Task: estimate the BEEF-vdW result for MnAu4Ag (P4/mmm) (remark: not the ground state).
Answer: electronic DOS in a window of about ±0.2 eV centered on the Fermi energy 0.367 states/eV per atom, spin polarization around the Fermi energy -23.23 % and largest local magnetic moment (spin contribution) 4.034 μB

Task: estimate the rev-vdW-DF2 result for a (10-10) slab of Ag2AlY4Zn (R-3m, No. 166) (5.8 Å film).
Answer: electronic DOS in a window of about ±0.2 eV centered on the Fermi energy 0.951 states/eV per atom

Q: What does DFT (LDA) give for a (100) slab of MnTiV2 (Immm, No. 71) (7.3 Å film)?
A: The net spin moment is 0.41 Bohr magnetons per atom.

Task: estimate the r²SCAN+SOC result for AsIrLaPRu (C2221, No. 20).
Answer: V/N 18.7 Å3/atom

Task: estimate the mBEEF result for a Ru-for-Fe substitution in iron trialuminide (P42/mnm, No. 136) (1 in 8).
Answer: theoretical gap between the highest occupied and lowest unoccupied levels 0.128 eV

Q: What does SOGGA give for Al5RuTaTi (P4/mmm, No. 123)?
A: The V/N is 15.1 Å3/atom.

Task: estimate the DFT-PBEsol result for AgCuSSe2Si (P21, No. 4).
Answer: effective mass of electrons 0.13 mₑ

Task: estimate the BLYP result for a neutral Li interstitial in cotunnite-type MnF2 (Pnma) (24-atom cell) (remark: not the ground state).
Answer: total spin moment ms of the cell 39 μB and largest local magnetic moment (spin contribution) 4.624 μB

Measurements on ZrO2 (amorphous) find a mean surface energy of 0.5 J/m² (surface in air, drop solution calorimetry).
Q: What does SevenNet-0 (machine-learned potential) give for the (110) surface of ZrO2 (Pca21) (7.3 Å film)?
A: The γ_surf is 1.16 J/m².

Task: estimate the DFT (r2SCAN) result for BiPtSb (P213, No. 198).
Answer: theoretical band-gap energy 0.00 eV

Task: estimate the DFT-PBEsol result for BaSr3Cd4Sb4Br4 (Pm).
Answer: mixing enthalpy with respect to R-3m SrCdSbBr and R-3m BaCdSbBr -0.671 meV per atom

Q: What does r²SCAN+D3(BJ) give for a sheet of Hf2Pt3S7Se3 (Cm) (1 layer)?
A: The formation enthalpy is -0.86 eV per atom.

Q: What does vdW-DF2 give for RuP (C2/m)?
A: The electronic DOS in a window of about ±0.4 eV centered on the Fermi energy is 0.597 states/eV per atom.

Task: estimate the hybrid DFT (HSE06) result for a (10-10) slab of Hf6PSi2 (P-62m, No. 189) (18.6 Å film).
Answer: theoretical band-gap energy 0.00 eV

Task: estimate the DFT-PBEsol result for a (0001) slab of AlV3Zn3 (P63/m, No. 176) (6.5 Å film).
Answer: γ_surf 1.86 J/m²

Task: estimate the DFT (r2SCAN) result for a (100) slab of NTiZr2 (Immm, No. 71) (4.9 Å film).
Answer: workfunction 2.86 eV

Q: What does DFT-PBEsol give for a (10-10) slab of Al3Hf3IrSi2 (P-62m, No. 189) (22.7 Å film)?
A: The workfunction is 3.68 eV.

Task: estimate the DFT (r2SCAN) result for Bi2Ge2Se5 (Cm, No. 8).
Answer: V/N 28.2 Å3/atom

Q: What does DFT (r2SCAN) give for AgCu2Mg3 (P4/mmm, No. 123)?
A: The V/N is 16.1 Å3/atom.

Q: What does DFT (r2SCAN) give for I substituting for Se in Mo2SSeTe2 (P1) (1 in 6)?
A: The theoretical largest gap near EF is 0.655 eV and the theoretical gap between the highest occupied and lowest unoccupied levels is 0.000 eV.

Q: What does HISS give for a neutral Hf vacancy defect in HfN4TiZr2 (C2/m, No. 12) (32-atom cell)?
A: The electronic DOS in a window of about ±0.4 eV centered on the Fermi energy is 0.195 states/eV per atom.

Q: What does r²SCAN+SOC give for the (010) surface of Y6N5F (C2/m) (15.5 Å film)?
A: The workfunction is 2.94 eV.

Task: estimate the HISS result for a film with its surfaces parallel to the (11-20) planes of Cl2CuK (about 10 Å thick (on the ordered crystal's own axes), with Na for the outermost K).
Answer: theoretical band-gap energy 5.48 eV

Task: estimate the r²SCAN+rVV10 result for a (100) slab of Co2PdTi2 (P4/mbm, No. 127) (10.1 Å film).
Answer: electronic DOS in a window of about ±0.2 eV centered on the Fermi energy 0.952 states/eV per atom